Calculated properties

MnZnSn [P4/nmm] was studied in r²SCAN, where its energy of formation equals -0.04 eV/atom.